With DFT-r2SCAN, we obtain for Li4AlGa3O8 (space group P1) (-2.4% isotropic strain within the (001) plane) a longest Al–X distance (X = first-shell neighbor) of 1.767 Å and a lattice strain perpendicular to the (001) planes of 2.245 %.